Calculated properties

orthorhombic MgZnO2 (Pmc2₁) doped with Hf at 3.12% of the Mg sites, i.e. 6.6×10²⁰ Hf per cm³ (ordered alloy, periodic array of neutral dopants, at the undoped r2SCAN lattice, no spin-orbit coupling) was studied in TASK on r2SCAN geometries (remark: not checked against measurements), where its rms electron–impurity matrix element times supercell volume at momentum transfer 0.56 Å⁻¹, 0.78 eV from the band edge equals 130 eV Å³.
Within LAK on r2SCAN geometries, ZnSe (F-43m) with Br on 6.25% of the Se sites (1.4×10²¹ cm⁻³) (periodic array of neutral dopants, at the undoped r2SCAN lattice, no spin-orbit coupling) (remark: not checked against measurements) is found to have an rms electron–impurity matrix element times supercell volume at momentum transfer 1.11 Å⁻¹, 1.25 eV from the band edge of 28 eV Å³.
wurtzite CdSe (P63mc) with I on 2.78% of the Se sites (4.9×10²⁰ cm⁻³) (periodic array of neutral dopants, at the undoped r2SCAN+rVV10 lattice, no spin-orbit coupling) was studied in r2SCAN meta-GGA (remark: not checked against measurements), where its rms electron–impurity matrix element times supercell volume at momentum transfer 0.45 Å⁻¹, 0.98 eV from the band edge equals 4 eV Å³.
SrTiO3 in the cubic Pm-3m structure with 2.08% of the O atoms replaced by H (1.0×10²¹ cm⁻³) (periodic array of neutral dopants, at the undoped r2SCAN lattice, no spin-orbit coupling) was studied in HSE06 on r2SCAN geometries (remark: not checked against measurements), where its rms electron–impurity matrix element times supercell volume at momentum transfer 0.80 Å⁻¹, 0.09 eV from the band edge equals 2 eV Å³.
the F-43m GaSb host with germanium incorporated at 3.12% of the gallium lattice positions (5.5×10²⁰ cm⁻³) (periodic array of neutral dopants, at the undoped r2SCAN+rVV10 lattice, no spin-orbit coupling) was studied in TASK on r2SCAN geometries (remark: not checked against measurements), where its rms electron–impurity matrix element times supercell volume at momentum transfer 0.89 Å⁻¹, 0.14 eV from the band edge equals 160 eV Å³.
Within r2SCAN meta-GGA, ZnO (hexagonal, P63mc) with 2.78% Mn occupancy on the Zn site (1.2×10²¹ cm⁻³) (periodic array of neutral dopants, at the undoped r2SCAN lattice, no spin-orbit coupling) (remark: not checked against measurements) is found to have an rms electron–impurity matrix element times supercell volume at momentum transfer 0.60 Å⁻¹, 1.05 eV from the band edge of 24 eV Å³.
Within r2SCAN meta-GGA, anatase TiO2 (I41/amd) with Zr/(Zr+Ti) = 3.12% (9.1×10²⁰ cm⁻³) (periodic array of neutral dopants, at the undoped r2SCAN lattice, no spin-orbit coupling) (remark: not checked against measurements) is found to have an rms electron–impurity matrix element times supercell volume at momentum transfer 0.66 Å⁻¹, 0.12 eV from the band edge of 37 eV Å³.
Tc-substituted 2H-MoTe2 (P63/mmc, 4.17% of Mo replaced, N_Tc = 5.4×10²⁰ cm⁻³) (bulk layered crystal, periodic array of neutral dopants, at the undoped r2SCAN+rVV10 lattice, site symmetry mm2, no spin-orbit coupling) was studied in r2SCAN on r2SCAN+rVV10 geometries (remark: not checked against measurements; another form is close in energy, and other methods may prefer it), where its rms electron–impurity matrix element times supercell volume at momentum transfer 0.59 Å⁻¹, 0.02 eV from the band edge equals 53 eV Å³.